[ωB97M-V//ωB97X-D3(BJ)] gas-phase reaction CuCl(N2)⁻ → Cu(N2)⁻ + Cl (remark: not checked against measurements): energy of dissociation at 0 K = 4.13 eV
[ωB97M-V//ωB97X-D3(BJ)] gas-phase dissociation AlCpH⁺ → AlH + Cp⁺ (remark: not checked against measurements): energy of dissociation at 0 K = 5.10 eV
[ωB97M-V//ωB97X-D3(BJ)] the gas-phase dissociation CH2=CMeCOOMe⁻ → CH3C(CH2)CO2 + CH3⁻, parent molecule: methyl methacrylate (remark: not checked against measurements; the ion is at best metastable): energy of dissociation at 0 K = 3.57 eV
[ωB97M-V//ωB97X-D3(BJ)] gas-phase dissociation Ti(MeCp)F3⁻ → TiF3 + MeCp⁻ (remark: not checked against measurements): energy of dissociation at 0 K = 2.72 eV
[ωB97M-V//ωB97X-D3(BJ)] gas-phase fragmentation of the Al(NCO)3⁻ anion to Al(NCO)2⁻ and neutral NCO (remark: not checked against measurements): energy of dissociation at 0 K = 4.24 eV
[ωB97M-V//ωB97X-D3(BJ)] the gas-phase dissociation HCS⁻ → CS⁻ + H (remark: not checked against measurements): energy of dissociation at 0 K = 2.98 eV
[ωB97M-V//ωB97X-D3(BJ)] the gas-phase dissociation SbOBr3⁻ → SbOBr2⁻ + Br (remark: not checked against measurements): energy of dissociation at 0 K = 1.15 eV
[ωB97M-V//ωB97X-D3(BJ)] gas-phase dissociation HfH(NMe2)⁻ → HfH + NMe2⁻ (remark: not checked against measurements): energy of dissociation at 0 K = 3.69 eV
[ωB97M-V//ωB97X-D3(BJ)] gas-phase reaction SiHFCl⁻ → SiFCl + H⁻ (remark: not checked against measurements): energy of dissociation at 0 K = 3.10 eV
[ωB97M-V//ωB97X-D3(BJ)] gas-phase elimination of atomic fluorine from POF2⁺ yielding POF⁺ (remark: not checked against measurements): energy of dissociation at 0 K = 5.03 eV
[ωB97M-V//ωB97X-D3(BJ)] gas-phase dissociation CuCp(NCMe)⁻ (rearranged) → Cu(NCMe) + Cp⁻, NCMe: acetonitrile (remark: not checked against measurements): energy of dissociation at 0 K = 1.65 eV
[ωB97M-V//ωB97X-D3(BJ)] the gas-phase dissociation Ru(allyl)Cl(CO)⁺ → Ru(allyl)(CO)⁺ + Cl (remark: not checked against measurements): energy of dissociation at 0 K = 2.66 eV
[ωB97M-V//ωB97X-D3(BJ)] gas-phase dissociation HfCl(NMe2)2⁻ → Hf(NMe2)2 + Cl⁻ (remark: not checked against measurements): energy of dissociation at 0 K = 2.01 eV
[ωB97M-V//ωB97X-D3(BJ)] gas-phase dissociation Ge(SiMe3)Cl3⁻ → Ge(SiMe3)Cl2 + Cl⁻ (remark: not checked against measurements): energy of dissociation at 0 K = 1.52 eV
[ωB97M-V//ωB97X-D3(BJ)] gas-phase dissociation Ta(NEt)Cl3⁺ → TaCl3 + NEt⁺ (rearranged) (remark: not checked against measurements; a ground state's spin is unsure; spin-contaminated): energy of dissociation at 0 K = 3.62 eV
[ωB97M-V//ωB97X-D3(BJ)] gas-phase dissociation TiCpF2⁻ → TiCpF⁻ + F (remark: not checked against measurements; a ground state's spin is unsure): energy of dissociation at 0 K = 6.42 eV
[ωB97M-V//ωB97X-D3(BJ)] gas-phase dissociation SeHEt⁻ (in loosely held pieces) → SeH⁻ + C2H5 (remark: not checked against measurements; the ion is at best metastable): energy of dissociation at 0 K = 0.16 eV
[ωB97M-V//ωB97X-D3(BJ)] dissociation of IrF2(NH2)⁺ into IrF2⁺ and NH2 in the gas phase (remark: not checked against measurements): energy of dissociation at 0 K = 4.12 eV
[ωB97M-V//ωB97X-D3(BJ)] gas-phase reaction InHI2⁻ → InHI⁻ + I (remark: not checked against measurements): energy of dissociation at 0 K = 2.27 eV
[ωB97M-V//ωB97X-D3(BJ)] gas-phase elimination of atomic bromine from RuClBr3⁺ yielding RuClBr2⁺ (remark: not checked against measurements; a ground state's spin is unsure): energy of dissociation at 0 K = 1.89 eV
[ωB97M-V//ωB97X-D3(BJ)] gas-phase elimination of atomic chlorine from SnCl(OH)⁺ yielding Sn(OH)⁺ (remark: not checked against measurements): energy of dissociation at 0 K = 1.06 eV
[ωB97M-V//ωB97X-D3(BJ)] the gas-phase dissociation InCl2(OCH2CF3)⁻ → InCl2 + OCH2CF3⁻ (remark: not checked against measurements): energy of dissociation at 0 K = 3.04 eV
[ωB97M-V//ωB97X-D3(BJ)] gas-phase reaction FeBr(CO)2⁻ → Fe(CO)2⁻ + Br (remark: not checked against measurements; unsure, as CCSD(T) disagrees; spin-contaminated; a ground state's spin is unsure): energy of dissociation at 0 K = 4.65 eV
[ωB97M-V//ωB97X-D3(BJ)] reaction PF2⁺(g) → PF(g) + F⁺(g) (remark: not checked against measurements): energy of dissociation at 0 K = 13.91 eV